First-principles data

PtFe (Pm-3m) by DFT-r2SCAN (remark: not the ground state) => electronic DOS in a window of about ±0.2 eV centered on the Fermi energy 1.026 states/eV per atom, Fermi-surface average of vF 3.968 10⁵ m/s, DOS spin polarization near EF -73.57 %, largest single-site spin moment (m_max) 3.181 Bohr magnetons [observed: PtFe (chemically ordered): ordered moment 2.8 μB (for Fe, neutron diffraction)]
CrNiSb (P-62m), -0.5% biaxial strain in the (0001) plane by DFT-PBEsol => electronic DOS in a window of about ±0.2 eV centered on the Fermi energy 0.478 states/eV per atom, DOS spin polarization near EF 14.09 %, largest single-site spin moment (m_max) 3.067 Bohr magnetons, energy difference ΔE with respect to the unstrained lattice 0.424 meV atom⁻¹, mean in-plane stress σ∥ (positive = tensile) -0.672 GPa
HfN2W (P-6m2), +2.4% biaxial (0001) strain at constant perpendicular cell length by DFT-r2SCAN => electronic DOS in a window of about ±0.2 eV centered on the Fermi energy 0.256 states/eV per atom, Fermi-surface average of vF 2.623 10⁵ m/s, energy difference ΔE with respect to the unstrained lattice 28.76 meV atom⁻¹, mean in-plane stress σ∥ (positive = tensile) 17.04 GPa
CaO6Ru2Sr (Amm2), uniaxial strain ε = -3% along [010] by DFT-PBEsol => electronic DOS in a window of about ±0.2 eV centered on the Fermi energy 0.758 states/eV per atom, energy difference ΔE with respect to the unstrained lattice 11.83 meV atom⁻¹, axial stress under uniaxial loading (tensile positive) -9.994 GPa
CdPbS2 (P4/mmm), pressure: 6 GPa by DFT-PBE => electronic DOS in a window of about ±0.2 eV centered on the Fermi energy 0.133 states/eV per atom
HfMoNbSe6 (P3m1) by rev-vdW-DF2 => electronic DOS in a window of about ±0.2 eV centered on the Fermi energy 0.452 states/eV per atom
FeBr2 (iron(II) bromide), freestanding sheet, at the lattice parameters of CuBr2 by DFT-PBE (remark: doubtful) => electronic DOS in a window of about ±0.2 eV centered on the Fermi energy 0.911 states/eV per atom
MnCuSb (copper manganese antimonide) (F-43m), at the lattice parameters of MnPtSb by optB86b-vdW => electronic DOS in a window of about ±0.2 eV centered on the Fermi energy 0.508 states/eV per atom, Fermi-surface average of vF 5.351 10⁵ m/s, DOS spin polarization near EF -27.48 %, largest single-site spin moment (m_max) 3.987 Bohr magnetons [observed: unstrained MnCuSb (cubic, F-43m): ordered moment 3.9 μB (for Mn, 4.2 K)]
Fe5Pd (P-3m1), at the lattice parameters of Fe5Ni by DFT-PBE => electronic DOS in a window of about ±0.2 eV centered on the Fermi energy 1.373 states/eV per atom, DOS spin polarization near EF -51.77 %, largest single-site spin moment (m_max) 2.664 Bohr magnetons
L12 FePt3 (Pm-3m) by rSCAN (remark: not the ground state) => electronic DOS in a window of about ±0.2 eV centered on the Fermi energy 0.757 states/eV per atom, Fermi-surface average of vF 4.017 10⁵ m/s, DOS spin polarization near EF -24.38 %, largest single-site spin moment (m_max) 3.506 Bohr magnetons [observed: ordered moment 3.3 μB (Cu3Au type, for Fe, atomically ordered, neutron diffraction)]
Co2FeTe4 (C2/m) by DFT-PBE => electronic DOS in a window of about ±0.2 eV centered on the Fermi energy 0.685 states/eV per atom, DOS spin polarization near EF -14.38 %, largest single-site spin moment (m_max) 1.275 Bohr magnetons
AsCuTe2 (P-4m2) by MS2 => electronic DOS in a window of about ±0.2 eV centered on the Fermi energy 0.294 states/eV per atom, Fermi-surface average of vF 4.176 10⁵ m/s
PdNb2S6, sheet, +3.6% biaxial strain in its plane by DFT-PBE => electronic DOS in a window of about ±0.2 eV centered on the Fermi energy 0.118 states/eV per atom, energy difference ΔE with respect to the unstrained lattice 25.75 meV atom⁻¹, average in-plane stress σ2D (+ tensile, − compressive) 3.404 N/m
BCoMn (Fmmm) by revPBE => electronic DOS in a window of about ±0.2 eV centered on the Fermi energy 0.800 states/eV per atom, DOS spin polarization near EF 3.16 %, largest single-site spin moment (m_max) 1.307 Bohr magnetons
Co2Fe3Pt (P4/mmm) by DFT-PBE => electronic DOS in a window of about ±0.2 eV centered on the Fermi energy 0.666 states/eV per atom, DOS spin polarization near EF -54.73 %, largest single-site spin moment (m_max) 2.838 Bohr magnetons
AuIn (P4/mmm) by DFT-PBEsol => electronic DOS in a window of about ±0.2 eV centered on the Fermi energy 0.418 states/eV per atom
Al6TaW (C2/m) by DFT (LDA) => electronic DOS in a window of about ±0.2 eV centered on the Fermi energy 0.394 states/eV per atom
C2TaZr (R-3m), [1-100], [0001] shear strain component = +4.5% by revPBE => electronic DOS in a window of about ±0.2 eV centered on the Fermi energy 0.277 states/eV per atom, Fermi-surface average of vF 7.258 10⁵ m/s
Pd2Pt3 (R-3m), at the lattice parameters of Pd2Ni3 by DFT-PBE => electronic DOS in a window of about ±0.2 eV centered on the Fermi energy 1.398 states/eV per atom
CdMnO2 (R-3m), pressure: 5 GPa by DFT-PBE (remark: doubtful) => electronic DOS in a window of about ±0.2 eV centered on the Fermi energy 0.166 states/eV per atom, DOS spin polarization near EF 84.38 %
PtS2Se2V (C2/m) by DFT (LDA) => electronic DOS in a window of about ±0.2 eV centered on the Fermi energy 0.464 states/eV per atom, DOS spin polarization near EF 59.68 %, largest single-site spin moment (m_max) 1.112 Bohr magnetons
STe5Zr3 (P3m1) by optB86b-vdW => electronic DOS in a window of about ±0.2 eV centered on the Fermi energy 0.309 states/eV per atom
K2PbSiTe4 (C2/m) by DFT-r2SCAN => electronic DOS in a window of about ±0.2 eV centered on the Fermi energy 0.442 states/eV per atom
SiSn (Fm-3m) by DFT-PBEsol => electronic DOS in a window of about ±0.2 eV centered on the Fermi energy 0.518 states/eV per atom, Fermi-surface average of vF 12.91 10⁵ m/s, total-energy difference E − E_P3m1 111.1 meV atom⁻¹
Be2Ti (Fd-3m), at 9 GPa by RPBE => electronic DOS in a window of about ±0.2 eV centered on the Fermi energy 0.414 states/eV per atom, DOS spin polarization near EF 24.01 %, largest single-site spin moment (m_max) 0.985 Bohr magnetons
Cd3Y (Fm-3m), pressure: 1 GPa by optB88-vdW => electronic DOS in a window of about ±0.2 eV centered on the Fermi energy 0.345 states/eV per atom, Fermi-surface average of vF 8.066 10⁵ m/s
Al2O6ScTi (R3) by revPBE => electronic DOS in a window of about ±0.2 eV centered on the Fermi energy 0.472 states/eV per atom, DOS spin polarization near EF 99.99 %, largest single-site spin moment (m_max) 0.859 Bohr magnetons
C2Re5ScSn2 (I4/mmm), at the lattice parameters of ScMn5Sn2C2 by DFT-r2SCAN => electronic DOS in a window of about ±0.2 eV centered on the Fermi energy 0.649 states/eV per atom
B2NAs (C2/m) by vdW-DF-cx => electronic DOS in a window of about ±0.2 eV centered on the Fermi energy 0.145 states/eV per atom
PdPtSi2 (P2_1/m), uniaxial strain ε = +1.2% along [001] by DFT-PBE => electronic DOS in a window of about ±0.2 eV centered on the Fermi energy 0.264 states/eV per atom
rhombohedral antimony (R-3m), biaxially strained by +2.25% in the (11-20) plane by DFT-PBE (remark: doubtful: the k-mesh, or the interpolation on it, may be too coarse) => electronic DOS in a window of about ±0.2 eV centered on the Fermi energy 0.079 states/eV per atom
GdPd3 (Pm-3m), +1.6% biaxial strain in the (110) plane by DFT-PBEsol (remark: doubtful) => electronic DOS in a window of about ±0.2 eV centered on the Fermi energy 0.438 states/eV per atom, DOS spin polarization near EF -2.56 %